DFT results

Crystal  Space group  System  Functional  Remark  Surface energy per unit area [J/m²]
Mg3Zr4  P63/m  (0001) surface, 12.4 Å film  HSE03  doubtful: it includes the strain energy of another functional's geometry  1.32
Al₃AuSc₂ (101̄0) surface  P6₃/mmc, no. 194  thickness t = 9.3 Å  PET-OMAD-S (machine-learned potential)  -  1.38
BaRh2GeP  I4mm  (100) surface, 4.0 Å film  PET-OMat-S (machine-learned potential)  -  1.05
ordered Cd₀.₄Zn₀.₆Se (112̄0) surface  R3m, no. 160  thickness t = 8.2 Å  r2SCAN+D3(BJ)-ATM  -  0.44
K₂Se₅ (010) surface  C2/m, no. 12  thickness t = 12.4 Å  TM  doubtful: it includes the strain energy of another functional's geometry  0.32
ordered LiBr₀.₅I₀.₅ (010) surface  Cm, no. 8  thickness t = 8.6 Å  r2SCAN  -  0.17
CdSbSe₂I (100) surface  C2/m, no. 12  thickness t = 13.5 Å  r2SCAN+SOC  doubtful: it includes the strain energy of another functional's geometry  0.18
AlRu₆Ti₅ (001) surface  Immm, no. 71  thickness t = 12.9 Å  PBEsol  -  2.95
La2CoAg  P21/m  (010) surface, 6.7 Å film  r2SCAN+rVV10  -  0.83
ordered Zr₀.₅Ti₀.₅Si₂ (010) surface  P1̄, no. 2  thickness t = 15.1 Å  PBEsol  -  1.83
AlGa₂BAs₄ (010) surface  Cm, no. 8  thickness t = 9.6 Å  HSE06  -  0.63
GaRhSr (101) surface  P4/nmm, no. 129  thickness t = 3.7 Å  LDA  doubtful: it includes the strain energy of another functional's geometry  1.16